DFT results

Task: estimate the r²SCAN+D3(BJ)-ATM+SOC result for Sc2CSe in P63/mmc, hexagonal.
Answer: heat of formation -1.46 eV per atom

Q: What does PBEsol give for Zn5HgO6 in C2/m, monoclinic?
A: The heat of formation is -1.11 eV per atom.

Task: estimate the PBEsol result for NiCN2 in P-6m2, hexagonal.
Answer: heat of formation 0.25 eV per atom

Q: What does LDA give for CaAl2ZrO6 in R3 (remark: doubtful: it includes the strain energy of another functional's geometry)?
A: The heat of formation is -3.50 eV per atom.

Task: estimate the LDA result for VWRhAu in Pmmm, orthorhombic.
Answer: heat of formation -0.05 eV per atom

Q: What does rev-vdW-DF2 give for Au4GaAl3 in P4/mmm (remark: doubtful: it includes the strain energy of another functional's geometry)?
A: The heat of formation is -0.21 eV per atom.

Q: What does BEEF-vdW give for MgLa4Ga in P4/mmm, tetragonal?
A: The heat of formation is -0.21 eV per atom.

Q: What does PBEsol give for WVSiGe3 in Amm2?
A: The heat of formation is -0.21 eV per atom.

Task: estimate the HSE06 result for MnReIr10 in C2/m, monoclinic.
Answer: heat of formation -0.15 eV per atom

Task: estimate the LDA result for MgBi2HfO6 in R3 (remark: doubtful: it includes the strain energy of another functional's geometry).
Answer: heat of formation -2.56 eV per atom

Task: estimate the r²SCAN+D3(BJ) result for ZrPt2S6 in C2/m, monoclinic.
Answer: heat of formation -0.92 eV per atom

Task: estimate the vdW-DF3-opt2 result for chalcopyrite CuGaS2 in I-42d (remark: doubtful: it includes the strain energy of another functional's geometry).
Answer: heat of formation -0.67 eV per atom

Q: What does PET-OMAD-S (machine-learned potential) give for Ag2InBSe4 in I-4, tetragonal?
A: The heat of formation is -0.21 eV per atom.

Q: What does PBEsol give for K2BiRuO6 in Fm-3m, cubic?
A: The heat of formation is -1.22 eV per atom.

Task: estimate the RPA@PBEsol result for Fe4Al3Ge in P4/mmm, tetragonal (remark: doubtful: it includes the strain energy of another functional's geometry).
Answer: heat of formation -0.18 eV per atom

Q: What does r²SCAN+rVV10 give for BaSrPtO3 in C2/m, monoclinic?
A: The heat of formation is -2.28 eV per atom.